Computed values

- wurtzite aluminum nitride, N-site vacancy complexed with a B atom occupying an Al lattice site, charge +2, spin 1/2, about Cs symmetry, nucleus: N with 4 Al at 1.84 to 1.91 Å, 1.84 Å from the atom with the most spin, mean of 2 alike: HSE06 isotropic part of the nitrogen-14 hyperfine tensor 6.59 MHz, nitrogen-14 anisotropic hyperfine parameter (A∥ − a)/2 1.61 MHz, ¹⁴N NQCC 0.35 MHz, nuclear quadrupole coupling asymmetry η 0.42, site spin magnetisation (Voronoi-cell integration) 0.032 electrons, Ns↑ − Ns↓ in the atom's PAW sphere 0.003 electrons